According to r2SCAN meta-GGA, Sc6SiS4 (Cmcm, no. 63) has an unscreened free-electron (Drude) plasma energy of 2.23 eV, a minimum unscreened plasma energy over polarizations of 1.89 eV, a lowest plasmon excitation energy of 18.67 eV, a −ε_1/ε_2 at 633 nm of 0.52, a solar energy absorption of an opaque layer of 45 % and a visible light transmission (VLT) through a 10 nm film of 50 %.

According to r²SCAN+rVV10, C8H7Cl4N2O2 (P21/m, no. 11) has an unscreened free-electron (Drude) plasma energy of 1.12 eV, a minimum unscreened plasma energy over polarizations of 0.06 eV, a lowest plasmon excitation energy of 1.09 eV, an onset of interband transitions of 3.84 eV, a transparency window width above the plasmon energy of 2.75 eV and a solar energy absorption of an opaque layer of 85 %.

According to r²SCAN+rVV10, SrPtSb-type BaPtAs has an unscreened free-electron (Drude) plasma energy of 4.44 eV, a minimum unscreened plasma energy over polarizations of 1.38 eV, a lowest plasmon excitation energy of 12.07 eV, an onset of interband transitions of 0.58 eV, a −ε_1/ε_2 at 633 nm of 0.72 and a solar energy absorption of an opaque layer of 51 %.

At the r2SCAN meta-GGA level, Nb2CrB2 (P4/mbm, no. 127) shows an unscreened free-electron (Drude) plasma energy of 2.93 eV, a minimum unscreened plasma energy over polarizations of 2.79 eV, a lowest plasmon excitation energy of 22.63 eV, a solar energy absorption of an opaque layer of 42 %, a visible light transmission (VLT) through a 10 nm film of 18 % and a hyperbolic bandwidth of 0.00 eV.

At the r2SCAN meta-GGA level, La3Au2In (P4/mmm, no. 123) shows an unscreened free-electron (Drude) plasma energy of 4.06 eV, a minimum unscreened plasma energy over polarizations of 4.00 eV, a lowest plasmon excitation energy of 11.57 eV, a −ε_1/ε_2 at 633 nm of 0.33, a solar energy absorption of an opaque layer of 38 % and a visible light transmission (VLT) through a 10 nm film of 28 %.

At the r2SCAN meta-GGA level, Y6CSe2S3 (C2/m, no. 12) shows an unscreened free-electron (Drude) plasma energy of 2.88 eV, a minimum unscreened plasma energy over polarizations of 1.86 eV, a lowest plasmon excitation energy of 2.24 eV, a transparency window width above the plasmon energy of 0.00 eV, a −ε_1/ε_2 at 633 nm of 0.66 and a solar energy absorption of an opaque layer of 49 %.

At the r2SCAN meta-GGA level, Ba2MgRh2 (Immm, no. 71) shows an unscreened free-electron (Drude) plasma energy of 3.58 eV, a minimum unscreened plasma energy over polarizations of 3.27 eV, a lowest plasmon excitation energy of 6.75 eV, a solar energy absorption of an opaque layer of 49 %, a visible light transmission (VLT) through a 10 nm film of 31 % and a hyperbolic bandwidth of 0.00 eV.

At the r2SCAN meta-GGA level, La2MgIr3Ge4 (P-4m2) shows an unscreened free-electron (Drude) plasma energy of 3.80 eV, a minimum unscreened plasma energy over polarizations of 2.14 eV, a lowest plasmon excitation energy of 15.63 eV, a −ε_1/ε_2 at 633 nm of 0.20, a solar energy absorption of an opaque layer of 44 % and a visible light transmission (VLT) through a 10 nm film of 38 %.

At the r2SCAN meta-GGA level, CuAu2Te4 (C2/m, no. 12) shows an unscreened free-electron (Drude) plasma energy of 6.30 eV, a minimum unscreened plasma energy over polarizations of 5.79 eV, a lowest plasmon excitation energy of 15.49 eV, a −ε_1/ε_2 at 633 nm of 2.0, a solar energy absorption of an opaque layer of 23 % and a visible light transmission (VLT) through a 10 nm film of 40 %.

At the r²SCAN+rVV10 level, Ba2Sr5Bi3P2 (I4/mmm, no. 139) shows an unscreened free-electron (Drude) plasma energy of 1.58 eV, a minimum unscreened plasma energy over polarizations of 0.97 eV, a lowest plasmon excitation energy of 10.37 eV, a solar energy absorption of an opaque layer of 71 %, a visible light transmission (VLT) through a 10 nm film of 46 % and a hyperbolic bandwidth of 0.00 eV.

According to r²SCAN+U, BaScCr2O8 (P-3m1, no. 164) has an unscreened free-electron (Drude) plasma energy of 0.82 eV, a lowest plasmon excitation energy of 0.81 eV, a transparency window width above the plasmon energy of 1.93 eV, a solar energy absorption of an opaque layer of 85 %, a visible light transmission (VLT) through a 10 nm film of 93 % and a mean interband ε″ (800–2500 nm) of 0.88.

At the r2SCAN meta-GGA level, SrIr3Si7 (R-3c, no. 167) shows an unscreened free-electron (Drude) plasma energy of 2.21 eV, a minimum unscreened plasma energy over polarizations of 2.03 eV, a lowest plasmon excitation energy of 18.42 eV, a solar energy absorption of an opaque layer of 57 %, a visible light transmission (VLT) through a 10 nm film of 29 % and a hyperbolic bandwidth of 0.00 eV.

At the r2SCAN meta-GGA level, Y2CuZn3Ga4 (P-4m2, no. 115) shows an unscreened free-electron (Drude) plasma energy of 5.29 eV, a minimum unscreened plasma energy over polarizations of 5.03 eV, a lowest plasmon excitation energy of 13.93 eV, a −ε_1/ε_2 at 633 nm of 0.05, a solar energy absorption of an opaque layer of 39 % and a visible light transmission (VLT) through a 10 nm film of 21 %.

According to r2SCAN meta-GGA, Ti2SnP (R3m, no. 160) has an unscreened free-electron (Drude) plasma energy of 3.74 eV, a minimum unscreened plasma energy over polarizations of 2.89 eV, a lowest plasmon excitation energy of 17.78 eV, a solar energy absorption of an opaque layer of 47 %, a visible light transmission (VLT) through a 10 nm film of 24 % and a hyperbolic bandwidth of 0.00 eV.

At the r2SCAN meta-GGA level, Ca6Ir5Al7 (P63/mcm, no. 193) shows an unscreened free-electron (Drude) plasma energy of 2.10 eV, a lowest plasmon excitation energy of 15.36 eV, a solar energy absorption of an opaque layer of 46 %, a visible light transmission (VLT) through a 10 nm film of 30 %, a hyperbolic bandwidth of 0.00 eV and a mean interband ε″ (800–2500 nm) of 33.

According to r2SCAN meta-GGA, Zr2GaC (R3m, no. 160) has an unscreened free-electron (Drude) plasma energy of 3.92 eV, a minimum unscreened plasma energy over polarizations of 1.81 eV, a lowest plasmon excitation energy of 16.44 eV, a solar energy absorption of an opaque layer of 49 %, a visible light transmission (VLT) through a 10 nm film of 33 % and a hyperbolic bandwidth of 0.08 eV.